Simulation summary

Formula; Symmetry; System; Functional; Lowest optical phonon at the zone centre (negative if imaginary) [cm⁻¹]
Cu₂Ag₃; Immm; -; DFT (PBEsol); 71.83
W₂Nb; Cmcm; (100) in-plane biaxial strain of -1.2%; PET-OMAD-S (machine-learned potential); 122.4